Calculated properties

1. amorphous SiO₂ with 4.1 OH/nm², band of the bend of OH bonded to Si (the highest in wavenumber of 3 such; one mode per cell) at the reacting site after the step O-H* + SiH3(NiPr2) → O-SiH3* + HNiPr2, cell area 1.5 nm²: r2SCAN+rVV10 (remark: not checked against measurements; one small patch, and a learned potential made the glass; the product may have lower forms) absolute IR intensity A per cell (E-field perpendicular to the surface) 26 km/mol
2. reaction Cu(hfac)2* + H* → Cu(hfac)* + Hhfac* on Cu(111), Hhfac: hexafluoroacetylacetone (enol), hfac: hexafluoroacetylacetonate: harmonic transition-state theory on optB88-vdW//rev-vdW-DF2 (remark: the same calculation in rev-vdW-DF2 missed its lab check on barriers; a lower path, on which other bonds change too, may exist; only an estimate, as no saddle converged) log10(k_rev/s⁻¹) at 300 °C, per site at unit coverages 6.9
3. Langmuir–Hinshelwood step cyclo[C(CH₂O)CHCHCHCH](a) + O(a) → cyclo[C(CHO)CHCHCHCH](a) + OH(a) over Ir(100): r2SCAN+rVV10//rev-vdW-DF2 (remark: not checked against measurements) reaction energy for separately adsorbed reactants and products -0.12 eV
4. Cl transfer to the surface (WCl₅* → WCl₄* + Cl*) on the Si-terminated (112) slab of tetragonal WSi₂ with a preadsorbed I layer of 5.6 atoms nm⁻², surface cell area 1.24 nm²: harmonic transition-state theory on rev-vdW-DF2 (remark: this method missed its lab check on clean surfaces' barriers; the surface itself rearranges; the layer rearranges into a higher form than its reference, and a lower one may exist; the layer has a lower arrangement that the search missed; may include a further rebuilding of the surface; may be too fast, as any rise to the separated fragments isn't counted) log10 of the forward rate coefficient in s⁻¹ at 200 °C 9.8, log10 of the forward rate coefficient in s⁻¹ at 300 °C 10.3, log10 of the forward rate coefficient in s⁻¹ at 400 °C 10.6
5. amorphous InGaO_x (In/Ga = 2/1), O atom (bonded to 3 In and 1 Ga; 2.43 Å from the defect) at an O vacancy holding one H (charge -1; as H on metal; the missing O was bonded to 2 In and 1 Ga; nearest metals Ga at 1.9 Å, In at 2.2 Å, In at 2.3 Å, In at 3.0 Å and In at 3.6 Å): r2SCAN meta-GGA (remark: not checked against measurements; a learned potential made the glass; it may ionize in a larger cell; metals trap two of the electrons, and in HSE06 such forms are almost never as stable as charge +1; includes a lasting rearrangement of the glass; without the cell's charged background, about 0.2 eV higher per unit of positive charge; with the core hole its sign may differ) O 1s binding energy shift without final-state effects, relative to the O average in the defect-free film 0.23 eV, initial-state O 1s core-level binding energy shift relative to the same atom in the defect-free structure 0.23 eV
6. Si-Si bond cleavage in Si(SiH₃)(OH)₂-SiH₃ (a cluster model of silicon) by HF₂⁻ in aqueous solution, 4 additional explicit water molecules, 1 M etchant, associative mechanism: ωB97M-V/SMD//B3LYP-D4 (remark: this method missed its lab check; the change with temperature is unreliable) maximum Gibbs energy rise from the reactants or any minimum to a later transition state at 80 °C 58.8 kJ/mol, log10 of the pseudo-first-order Eyring rate constant per bond in s⁻¹ at 80 °C and 1 mol/L etchant 4.2
7. amorphous indium gallium zinc oxide with an atomic ratio of In:Ga:Zn = 2:3:1, Ga atom (with a share of the trapped electrons; neighbours O at 1.86, 1.93 and 1.94 Å; nearest metal Ga at 2.49 Å; 3.1 Å from the defect) at interstitial H (charge -1; as a hydroxyl; nearest metals In at 2.3 Å, Ga at 2.5 Å, Ga at 2.6 Å, Ga at 2.7 Å and Zn at 3.0 Å): r2SCAN ΔSCF (remark: not checked against measurements; a learned potential made the glass; metals trap two of the electrons, and in HSE06 such forms are almost never as stable as charge +1; includes a lasting rearrangement of the glass; without the cell's charged background, about 0.2 eV higher per unit of positive charge) Ga 2p BE shift vs. mean Ga BE of the defect-free film -0.37 eV
8. gas-phase InF₃ + GeH₃ abstraction product complex before separation into InF₂ and GeH₃F, spin doublet: ωB97X-D3(BJ) In–F distance (bond broken in the reaction) 2.29 Å, In-F Mayer bond order (bond broken by the reaction) 0.21, Ge–F distance (bond formed in the reaction) 1.81 Å, MBO(Ge–F) for the bond formed during the reaction 0.69
9. reaction SiHCl₃* → SiHCl₂* + Cl* on Si-terminated TaSi₂(101̄2) precovered with 3.9 N(CH₃)₂ per nm², surface cell area 1.53 nm²: rev-vdW-DF2 (remark: not checked against measurements; the layer rearranges into a higher form than its reference, and a lower one may exist) reaction energy for separately adsorbed reactants and products -0.17 eV
10. cubic diamond (C), Nᵢ, net spin moment: 0 μB for charge +1, 1 μB for charge 0: r2SCAN meta-GGA (remark: this method missed its lab check) (+1/0) charge transition level above the VBM 0.24 eV, (+1/0) charge transition level below the CBM 4.12 eV
11. Al_2 cluster on the hydroxylated (1̄11) surface of monoclinic HfO₂ with 2.3 nm⁻² terminal OH and 2.3 nm⁻² bridging OH: r2SCAN+rVV10 (remark: this method missed its lab check; reactions weren't searched for, so a lower one may exist) energy of the surface-bond-breaking configuration relative to the lowest-energy intact configuration -0.08 eV
12. gaseous WOCl4(C2H4), name: tetrachloro(ethylene)oxotungsten: binary-encounter-Bethe (BEB) theory on G0W0 levels//ωB97X-D3(BJ) (remark: not checked against measurements) electron-impact total ionization cross section (TICS) at 12 eV 0.348 Å², electron-impact total ionization cross section (TICS) at 15 eV 3.06 Å², electron-impact total ionization cross section (TICS) at 20 eV 9.02 Å², electron-impact total ionization cross section (TICS) at 30 eV 17.1 Å², electron-impact total ionization cross section (TICS) at 50 eV 23.6 Å², electron-impact total ionization cross section (TICS) at 70 eV 24.9 Å²
13. cubic AlAs (space group F4̄3m), substitutional Si on the As site at the Al-core 30° Shockley partial, Burgers vector 1/6⟨112⟩, line along ⟨110⟩, glide plane (111), core structure: glide set, with its core atoms paired along the line, one defect per 16.1 Å of line: dielectric-dependent r2SCAN hybrid on r2SCAN geometries (remark: the same calculation in r2SCAN missed its lab check in Si; includes the potential of a charged line, which depends on the cell) dislocation binding energy with the Fermi level at the middle of the band gap, positive if attractive, defect charge -1 in the bulk and +1 at the dislocation core 0.41 eV
14. bare Mo(110) slab, N atom (in C2H6NSi; bonded to 2 C and Si) of reacted SiH3(NMe2) (split into C2H6NSi (on Mo) and 3 × H (on Mo)), at a coverage of 0.89/nm²: RPBE ΔSCF on r2SCAN+rVV10 geometries (remark: its lab check passed, but had no case like this; other products may be lower) N 1s binding energy (referenced to the Fermi level, calibrated to one measured line) 398.38 eV
15. normal Si-O bond in the near-interface region of SiO₂ on the polar faces of 4H-SiC (interface model 4), 1.4 Å into the amorphous SiO2 from interface 1, the Si face, (0001), of 4H-SiC against SiO2, total charge 0, reaction: Si-O + H2O → Si-OH + H-O: r2SCAN + harmonic transition-state theory (remark: one path at one site in one model; only H's modes are counted; no tunnelling; not checked against measurements) kf,H/kf,D at 125 °C 3.8, kf,H/kf,D at 400 °C 2.4, ratio of reverse rate constants for H and D, kr(H)/kr(D), at 125 °C 3.3, ratio of reverse rate constants for H and D, kr(H)/kr(D), at 400 °C 2.2
16. diffusion of the pair of substitutional Si and a vacancy on Al sites in bulk Al3Sc: GGA-PBEsol (remark: the same calculation in r2SCAN missed its lab check) migration energy barrier 1.06 eV
17. amorphous HfO2 on amorphous InGa3Zn2O8, O atom (bonded to 1 H at 0.97 Å and 1 In at 2.09 Å with an angle of 106°; bonded to the added H; 2.6 Å into the amorphous InGa3Zn2O8 from the interface) at a Ga vacancy with added 3 H (charge 0; 2.5 Å into the amorphous InGa3Zn2O8 from the interface) in a stack: r2SCAN ΔSCF on HSE06 geometries (remark: atoms' shifts narrowly missed their lab check; one small model of the interface) O 1s core-level shift relative to the same atom in the defect-free structure 0.79 eV
18. amorphous indium gallium zinc oxide with an atomic ratio of In:Ga:Zn = 4:1:1, In atom (with a share of the trapped electrons; neighbours O at 2.05, 2.12 and 2.18 Å; nearest metal In at 2.81 Å; 3.8 Å from the defect) at interstitial H (charge -1; as a hydroxyl; nearest metals In at 2.6 Å, In at 2.6 Å, In at 2.7 Å, Ga at 3.1 Å and In at 3.1 Å): r2SCAN meta-GGA (remark: such values missed their lab check, which had only other elements; a learned potential made the glass; metals trap two of the electrons, and in HSE06 such forms are almost never as stable as charge +1; includes a lasting rearrangement of the glass) ¹¹⁵In NMR quadrupolar coupling parameter C_Q -277 MHz, quadrupolar asymmetry parameter ηQ 0.65
19. gaseous Fe(chd)(CO)3, name: tricarbonyl(1,3-cyclohexadiene)iron: binary-encounter-Bethe (BEB) theory on G0W0 levels//ωB97X-D3(BJ) (remark: not checked against measurements) maximum total EI cross section 28.1 Å², incident electron energy at maximum ionization cross section 85 eV
20. elementary step SiH₃N(CH₃)₂* → SiH₂N(CH₃)₂* + H* on the Si-precovered (15.8 per nm²) Si-terminated PtSi(011) surface, axes b < a < c, surface cell area 1.58 nm²: RPBE//rev-vdW-DF2 (remark: the surface itself rearranges; the search may have missed a lower arrangement of the layer; it binds differently on the clean surface) transition-state energy relative to that on the clean surface, both referenced to the gas phase 0.78 eV
21. V_O–2H complex near the a-HfO₂/a-SiO₂ interface in model 2, 1.0 Å into the a-HfO₂ from interface 1: r2SCAN meta-GGA (remark: one site in one model; a lower structure may be missing; not checked against measurements) energy of reaction for passivation, atoms referenced to H₂ molecules, Fermi energy at midgap of a-HfO₂ (negative = exothermic) -0.41 eV
22. the reaction N2O* → N2* + O* on Ru(0001) precovered with 3.1 Me-amd per nm², 1.59 nm² cell, Me-amd: N,N'-dimethylacetamidinate: harmonic transition-state theory on r2SCAN+rVV10//rev-vdW-DF2 (remark: the same calculation in rev-vdW-DF2 missed its lab check on clean surfaces' barriers; the saddle has no imaginary mode on a rigid slab; the saddle is mainly another motion than the bond's breaking) log10 of the forward rate coefficient in s⁻¹ at 200 °C 10.2, log10 of the forward rate coefficient in s⁻¹ at 300 °C 10.7, log10 of the forward rate coefficient in s⁻¹ at 400 °C 11.0, log10(k_rev/s⁻¹) at 300 °C, per site at unit coverages -15.4, base-10 logarithm of the reaction probability per incident gas molecule at 300 °C, if not blocked by the layer 0.0
23. the reaction Co(CH2CHCH2)(CO)3* → Co(CH2CHCH)(CO)3* + H* on Co/Si-terminated CoSi(100) precovered with 5.1 I per nm², 1.56 nm² cell: optB88-vdW//rev-vdW-DF2 (remark: the same calculation in rev-vdW-DF2 missed its lab check on clean surfaces' barriers; it binds differently on the clean surface) transition-state energy relative to that on the clean surface, both referenced to the gas phase 2.80 eV
24. m-ZrO₂, Ti_Zr–Fᵢ center, charge -2, spin 1/2, about C1 symmetry, nucleus: Zr with 7 O at 2.03 to 2.33 Å, 3.74 Å from the atom with the most spin: PBEsol on HSE06 geometries (remark: hardly checked against measurements for such a metal; the isotropic part lacks core polarization) b(⁹¹Zr) (axial hf coupling, A∥ = a + 2b) -0.99 MHz